## CdSiSeTe₂, free-standing 2D crystal
rev-vdW-DF2 results
remark: doubtful
E_vac − EF: 4.76 eV

## ScSbSe2Te, sheet, two layers, parallel, Te over a deeper Se
LDA results
remark: doubtful
E_vac − EF: 4.11 eV

## GaInSeTe, free-standing 2D crystal, two layers, parallel, Se over Te
r2SCAN+rVV10 results
remark: doubtful
CBM depth below vacuum: 3.56 eV

## Sn2ZrRuO6 [R3m]
r²SCAN results
remark: doubtful: it includes the strain energy of another functional's geometry
ΔHf: -1.86 eV/atom

## GeGaSbTe₄, free-standing 2D crystal, two layers, parallel, Te over Sb
LDA results
calculated bandgap energy: 0.00 eV

## ZnMgO₂ [No. 26]
SevenNet-l3i5 (machine-learned potential) results
mean atomic volume: 12.3 Å3/atom

## PtNiZr₂Ge₂ [No. 115], 3 + 3 superlattice
PBEsol results
calculated bandgap energy: 0.51 eV

## MgGeAs2 [I-42d]
PBE+D3(BJ) results
mean atomic volume: 24.8 Å3/atom